First-principles data

1. europous iodide (Pnma, orthorhombic): r2SCAN+rVV10 and PBEsol+U static dielectric constant 7.1